First-principles data

HfTaS₃Se (space group Pm, monoclinic)
functional: rVV10
bulk modulus: 42 GPa

La₂YIn₃Te₆ (space group C2/m, monoclinic)
functional: GGA-PBEsol
bulk modulus: 32 GPa

SrCuO2 (space group Cmmm)
functional: r²SCAN
bulk modulus: 124 GPa

SnGe₁₄Si (space group P3m1, trigonal)
functional: GGA-PBEsol
bulk modulus: 65 GPa

Ti₇NbN₈ (space group R-3m, rhombohedral)
functional: PET-OMat-S (machine-learned potential)
bulk modulus: 277 GPa

La₂Pt₂Mg (space group P4/mbm, tetragonal)
functional: DFT-LDA
bulk modulus: 89 GPa

BaAl2Se2Te2 (space group Cccm)
functional: MACE-MPA-0 (machine-learned potential)
bulk modulus: 23 GPa

Al₂PBi (space group I-42d, tetragonal)
functional: GGA-PBEsol
bulk modulus: 62 GPa

LaPdAuGe₂ (space group P4/nmm, tetragonal)
functional: PET-MAD-S 1.6 (machine-learned potential)
bulk modulus: 100 GPa

MgCd3Cu6Si2 (space group P3m1)
functional: MACE-MPA-0 (machine-learned potential)
bulk modulus: 98 GPa

Nb₂V₃W₃ (space group Cmmm, orthorhombic)
functional: HISS
bulk modulus: 235 GPa

La₂YNi₂B₂N₃ (space group I4/mmm, tetragonal)
functional: MACE-MPA-0 (machine-learned potential)
bulk modulus: 125 GPa

RbLi₂YCl₆ (space group R-3, rhombohedral)
functional: MACE-MPA-0 (machine-learned potential)
bulk modulus: 13 GPa

Sc₂TeSe (space group P-6m2, hexagonal)
functional: GGA-PBEsol
bulk modulus: 79 GPa

K₂Cd₂F₂BrCl₃ (space group Pm, monoclinic)
functional: SevenNet-0+D3(BJ) (machine-learned potential)
bulk modulus: 18 GPa

HfVSn₂O₈ (space group Immm, orthorhombic)
functional: GGA-PBEsol
bulk modulus: 208 GPa

TiCuAl2 (space group R-3m)
functional: EAM (force field)
bulk modulus: 87 GPa

HgTlInPbBr₄ (space group Cm, monoclinic)
functional: r²SCAN
bulk modulus: 17 GPa

Cu3Nb2O8 (space group P-1)
functional: HSE
remark: not the ground state
bulk modulus: 113 GPa

Au₂Zn₂Al (space group Cmc2₁, orthorhombic)
functional: PET-OMat-S (machine-learned potential)
bulk modulus: 79 GPa

Cs₂TaBr₂Cl₂I₂ (space group Fmmm, orthorhombic)
functional: GGA-PBEsol
bulk modulus: 11 GPa

Mg2MnBr6 (space group P-31m)
functional: rVV10
bulk modulus: 23 GPa

KNaLiRhH6 (space group F-43m)
functional: GGA-PBEsol
bulk modulus: 38 GPa

CaRhAsF (space group P4/nmm, tetragonal)
functional: GGA-PBEsol
bulk modulus: 87 GPa

Au₂Sn₃ (space group R-3c, rhombohedral)
functional: GGA-PBEsol
bulk modulus: 74 GPa

TiNbAl₃Pt₃ (space group Pmm2, orthorhombic)
functional: r²SCAN
bulk modulus: 175 GPa

Ca₄Pd₂Au (space group R-3m, rhombohedral)
functional: GGA-PBEsol
bulk modulus: 47 GPa

Al₇P₄Sb₃ (space group R3, rhombohedral)
functional: PET-MAD-S 1.6 (machine-learned potential)
bulk modulus: 65 GPa

Zr8In4Al3Ga (space group I4/mmm)
functional: PET-MAD-S 1.6 (machine-learned potential)
bulk modulus: 93 GPa

Hf₂RhAu₃ (space group P4mm, tetragonal)
functional: PET-OMat-S (machine-learned potential)
bulk modulus: 163 GPa

BiSeCl (space group P21/m)
functional: MACE-MPA-0+D3(BJ) (machine-learned potential)
bulk modulus: 19 GPa

In₂Al₄N₃P₃ (space group Cm, monoclinic)
functional: GGA-PBEsol
bulk modulus: 102 GPa